DFT results

* TiSi2 (space group Cmcm), (001) surface, C49 structure, axes a < c < b, 17.8 Å slab, relaxed in the 1×1 cell, cut between atomic planes 1.78 Å apart, with Ti and Si outermost on both sides: r²SCAN work function φ 4.48 eV; vs observed: TiSi2 (Fddd): work function 3.95 eV